LAK on r²SCAN geometries predicts that ZnSe (F-43m) with In on 3.12% of the Zn sites (6.9×10²⁰ cm⁻³) (periodic array of neutral dopants, at the undoped r2SCAN lattice, no spin-orbit coupling) (remark: not checked against measurements; its carriers are neither clearly free nor bound) has a mean energy of the majority-spin In s level in the conduction band (above the valence band edge) of 2.43 eV, a bottom of the majority-spin In s level in the conduction band (above the valence band edge) of 2.12 eV, a top of the majority-spin In s level in the conduction band (above the valence band edge) of 2.49 eV, a filling of the majority-spin In s level in the conduction band of 96 % and a share on In of the majority-spin In s level in the conduction band of 38 %.